Computed values

GaAl5N6 (Cm) by PET-MAD-S 1.6 (machine-learned potential) → energy of formation -1.49 eV/atom
Ni₂SnBi (P6̄m2, no. 187) by PBE (remark: doubtful: it includes the strain energy of another functional's geometry) → energy of formation -0.10 eV/atom
Pd3Co3Si2Ge (Pm) by PBEsol → energy of formation -0.42 eV/atom
ZrHf₃O₈ (I4̄2d, no. 122) by PBE → energy of formation -3.52 eV/atom
Ca₂HfRuO₆ (C2/m, no. 12) by LAK (remark: doubtful: it includes the strain energy of another functional's geometry) → energy of formation -2.94 eV/atom
VNbO4 (Cmmm) by r²SCAN (remark: doubtful: it includes the strain energy of another functional's geometry) → energy of formation -2.81 eV/atom
CuGaCr4S8 (F-43m) by PBE → energy of formation -0.72 eV/atom
Au₂CoSiO₄ (Pc, no. 7) by PBE+U → energy of formation -1.47 eV/atom
Al₃P₂As (Cm, no. 8) by PET-MAD-S 1.6 (machine-learned potential) → energy of formation -0.69 eV/atom
Pb4S2SeTe (Pmm2) by LDA (remark: doubtful: it includes the strain energy of another functional's geometry) → energy of formation -0.42 eV/atom
Tl₄O₃ (P2₁/m, no. 11) by PBE+D3(BJ) → energy of formation -0.67 eV/atom
W₃MoS₈ (P6̄m2, no. 187) by r2SCAN+rVV10 (remark: doubtful: it includes the strain energy of another functional's geometry) → energy of formation -0.99 eV/atom
La₃CoAl₂O₉ (P4/mmm, no. 123) by PBEsol → energy of formation -3.08 eV/atom
Cu₂NiInF₇ (Imma, no. 74) by PBE+U → energy of formation -2.02 eV/atom
ScSbSeTe₂, atomically thin sheet by PBE → energy of formation -0.74 eV/atom
CoNi₃B₂ (Fmm2, no. 42) by PET-OMat-S (machine-learned potential) → energy of formation -0.26 eV/atom
elpasolite CLLC by RPBE → energy of formation -2.31 eV/atom
BaPbTi₂O₆ (P4/mmm, no. 123) by PBE → energy of formation -2.68 eV/atom
Y₂ScAlO₆ (P6̄m2, no. 187) by LDA → energy of formation -3.76 eV/atom
V₄Pb₄O₁₃ (P1, no. 1) by PBE+U → energy of formation -2.09 eV/atom
Zn₂SbBr (R3̄m, no. 166) by MACE-MPA-0 (machine-learned potential) → energy of formation -0.19 eV/atom
TiZr₃O₈ (Amm2, no. 38) by MACE-MPA-0 (machine-learned potential) → energy of formation -3.35 eV/atom
HfGeN₂ (P4/mmm, no. 123) by RPBE (remark: doubtful: it includes the strain energy of another functional's geometry) → energy of formation -0.31 eV/atom
MoReC₂Se₂ (P2/m, no. 10) by PBE (remark: doubtful: it includes the strain energy of another functional's geometry) → energy of formation 0.65 eV/atom
Co5N8 (F-43m) by PBEsol (remark: doubtful) → energy of formation 0.60 eV/atom
Ag₁₁CuSn₄ (Amm2, no. 38) by PET-OMat-S (machine-learned potential) → energy of formation -0.01 eV/atom
HfZr₃O₈ (C2/c, no. 15) by MACE-MPA-0 (machine-learned potential) → energy of formation -3.54 eV/atom
Al5GaP6 (P31m) by PBEsol (remark: doubtful: it includes the strain energy of another functional's geometry) → energy of formation -0.54 eV/atom
AlW (P3m1, no. 156) by PET-OMAD-S (machine-learned potential) → energy of formation 0.13 eV/atom
Ge₈SSe₄Te₃ (Pm, no. 6) by rVV10 (remark: doubtful: it includes the strain energy of another functional's geometry) → energy of formation -0.19 eV/atom
TaNiAl2 (I4/mmm) by MACE-MPA-0 (machine-learned potential) (remark: doubtful: it relaxed to a cell whose proportions differ from the given one's by over 8%) → energy of formation -0.04 eV/atom
Li₆NI₃ (I4/m, no. 87) by PET-OMat-S (machine-learned potential) → energy of formation -0.97 eV/atom